{"formula": "Zr8Co3Cu", "sg": "C222", "case": "-0.5% biaxial strain in the (010) plane", "xc": "vdW-DF2", "volume [Å³/atom]": 19.6}